Calculated properties

formula & case & functional & remark & result \\
\hline
Ir–F bond scission in IrF* to give Ir* and F* on B-modified Ir(211) (16.4 B adatoms per nm²) & 1.09 nm² of surface per periodic cell & harmonic transition-state theory on RPBE//rev-vdW-DF2 & the surface itself rearranges; an adsorbed state may be short-lived; the saddle has no imaginary mode on a rigid slab & log10 of the backward rate constant in s⁻¹ (300 °C, per site at unit coverages) -1.7 \\
the reaction Mo(N(CH3)2)* + H* → Mo* + HN(CH3)2* on Mo(111) & - & harmonic transition-state theory on RPBE//rev-vdW-DF2 & - & log10 of the backward rate constant in s⁻¹ (300 °C, per site at unit coverages) 7.1 \\
Zn(C$_{2}$H$_{5}$)(a) + RhF$_{6}$(a) → Zn(C$_{2}$H$_{5}$)F(a) + RhF$_{5}$(a) on a Rh(111) surface & - & harmonic transition-state theory on RPBE//rev-vdW-DF2 & the saddle is only one stage's, and another may be higher; a lower minimum than the products' lies just after the saddle; DFT didn't follow the whole path & log10 of the backward rate constant in s⁻¹ (300 °C, per site at unit coverages) 4.1 \\
SiH$_{2}$I$_{2}$* → SiH$_{2}$I* + I* on Co/Si-terminated CoSi(100) & - & harmonic transition-state theory on rev-vdW-DF2 & this method missed its lab check on barriers; it probably has a faster way to split & log10 of the backward rate constant in s⁻¹ (300 °C, per site at unit coverages) 7.4; log10 of the reaction probability per collision from the gas (300 °C) 0.0 \\